tetragonal Bi$_2$Sc (space group #139)
functional: r²SCAN+rVV10
partial DOS of Sc 3d states at E$_F$ per eV and Sc atom: 0.55
partial DOS of Bi 6s states at E$_F$ per eV and Bi atom: 0.014
partial DOS of Bi 6p states at E$_F$ per eV and Bi atom: 0.26